Simulation summary

At the r2SCAN meta-GGA level, monoclinic RbTlAgF3 in P21/m shows an electron mass (at 2° from c) of 0.45 m_e, an electron mass (along b) of 0.90 m_e and an electron mass (at 2° from the normal to the bc plane) of 28 m_e.
According to r2SCAN meta-GGA, orthorhombic Sc2TiPt3 in Immm has an energy of formation of -1.23 eV per atom.